DFT results

Ga2ZnNi4La in #166 by r2SCAN meta-GGA => bulk modulus 118 GPa
BaCa2Rh in Cmcm by r2SCAN meta-GGA => lightness (L*) 77, CIELAB red-green coordinate a* 1, b* (CIELAB color) 2, C*ab 2
Bi2NpO6 in Pnnm by r2SCAN meta-GGA => neptunium site moment 0.88 μB
Ba3SrSn2 in Ibam by r2SCAN meta-GGA => stiffness matrix element C44 10.1 GPa, stiffness matrix element C55 17.2 GPa, stiffness matrix element C66 10.7 GPa